Computed values

Mg₂Si (space group Fm-3m) by AFQMC on cohesion (against r2SCAN) => AFQMC correction to the cohesive energy -0.07 eV per atom
rutile SnO₂ by AFQMC on cohesion (against r2SCAN) => AFQMC correction to the cohesive energy 0.04 eV per atom
Be₂SrN₂ (space group I4/mcm) by AFQMC on cohesion (against r2SCAN) => AFQMC correction to the cohesive energy -0.11 eV per atom
MgS (space group F-43m) by AFQMC on cohesion (against r2SCAN) => AFQMC correction to the cohesive energy 0.00 eV per atom